DFT results

otherwise H-terminated Si(110), band of the antisymmetric deformation of SiH3 bonded to Si (2 modes per cell) at the reacting site after the step SiH4(g) → SiH3* + H* (at two bonded surface atoms (bare Si and bare Si)), 1.3 nm² cell
functional: rev-vdW-DF2
remark: the product may have lower forms
intensity-weighted average harmonic wavenumber: 904 1/cm

(101) surface of α-cristobalite SiO₂ with 4.9 Q³ silanols/nm², band of the wag of CH2 bonded to C and Si (one mode per cell) at the reacting site after the step O-H* + Si(nPr)Cl3 → O-Si(nPr)Cl2* + HCl, 1.6 nm² cell
functional: r2SCAN+rVV10
remark: such values missed their lab check in r2SCAN+rVV10; the product may have lower forms
ω_harm: 1223 1/cm